Calculated properties

| formula | symmetry | theory | remark | enthalpy of formation [eV atom⁻¹] | measured |
|---|---|---|---|---|---|
| monoclinic Al2MgF8 | C2/m, no. 12 | PBEsol+D3(BJ) | - | -3.37 | - |
| Ta3VW4 | Cmmm | PET-MAD-S 1.6 (machine-learned potential) | - | -0.07 | - |
| Na2AgBi | Cmcm | rev-vdW-DF2 | doubtful: it includes the strain energy of another functional's geometry | -0.24 | - |
| triclinic ordered Zr0.5Ti0.5S2Br1.5Cl0.5 | P1, no. 1 | MS0 | doubtful: it includes the strain energy of another functional's geometry | -1.24 | - |
| orthorhombic Hf2PbSrO6 | Imm2, no. 44 | MACE-MPA-0 (machine-learned potential) | - | -3.15 | - |
| tetragonal PdCoY2C | P4/mmm, no. 123 | optB88-vdW | - | -0.67 | - |
| AgAuSn | F-43m | r²SCAN+rVV10 | doubtful: it includes the strain energy of another functional's geometry | -0.05 | - |
| BeCdO2 | Pmn21 | DFT-r2SCAN | - | -1.95 | - |
| monoclinic ordered AuAlSe0.5S1.5 | Cm, no. 8 | DFT-HSE06 | - | -0.69 | - |
| trigonal Ga5InP6 | P31m, no. 157 | PET-OMAD-S (machine-learned potential) | - | -0.36 | - |
| Sr2OTe | P4/nmm | r²SCAN+D4 | - | -2.53 | - |
| Au2AgCu | Cmmm | DFT (LDA) | - | -0.01 | - |
| orthorhombic Ir2HfSc | Cmmm, no. 65 | DFT-r2SCAN | - | -1.07 | - |
| trigonal Ga2SrH2 | P-3m1, no. 164 | RPA@r²SCAN | doubtful: it includes the strain energy of another functional's geometry | -0.46 | - |
| rhombohedral ordered Sn0.4Ge0.2Si0.4 | R-3m, no. 166 | PET-OMAD-S (machine-learned potential) | - | 0.13 | - |
| trigonal ScGeTe3 | P-31m, no. 162 | SCAN+rVV10 | - | -0.72 | - |
| Ta3V2W | Cmmm | PET-MAD-S 1.6 (machine-learned potential) | - | -0.06 | - |
| tetragonal Zr3Te | P4/mmm, no. 123 | AM05+SOC | doubtful: it includes the strain energy of another functional's geometry | 0.25 | - |
| tetragonal W2Nb3 | I4/mmm, no. 139 | PET-OMat-S (machine-learned potential) | - | -0.01 | - |
| SrTiPt2Sn | I-4m2 | DFT-r2SCAN | - | -0.85 | - |
| orthorhombic ordered Mg0.25Cd0.75O | Pmmm, no. 47 | DFT (LDA) | doubtful: it includes the strain energy of another functional's geometry | -1.76 | - |
| rhombohedral Ru3OsSe8 | R-3, no. 148 | DFT (LDA) | doubtful: it includes the strain energy of another functional's geometry | -0.43 | - |
| monoclinic ordered CsIn0.5Ga0.5Se2 | C2, no. 5 | SCAN+rVV10 | - | -1.08 | - |
| tetragonal barium monoaluminate | I41/a, no. 88 | SevenNet-l3i5 (machine-learned potential) | - | -2.61 | BaAl2O4 (hexagonal, P63): formation enthalpy -2324.2 kJ/mol (298 K) |
| MgCd2HgSe4 | Amm2 | DFT (LDA) | - | -0.60 | - |
| CaMgS2 | R-3m | DFT-HSE06 | doubtful: it includes the strain energy of another functional's geometry | -1.90 | - |
| tetragonal CuZrHf4 | P4/mmm, no. 123 | vdW-DF2 | - | -0.06 | - |
| orthorhombic ordered KNa0.5Li0.5Te0.5Se0.5 | I212121, no. 24 | r²SCAN+D4 | doubtful: it includes the strain energy of another functional's geometry | -1.25 | - |
| L12 Cu3Pd | - | DFT-PBEsol | - | -0.10 | - |
| rhombohedral MnTlF6 | R-3, no. 148 | rMS-RPBEl | doubtful: it includes the strain energy of another functional's geometry | -1.94 | - |
| tetragonal Ga2CuCaGe | I4mm, no. 107 | DFT-HSE06 | doubtful: it includes the strain energy of another functional's geometry | -0.41 | - |
| tetragonal W3Nb | P4/mmm, no. 123 | DFT (LDA) | - | -0.07 | - |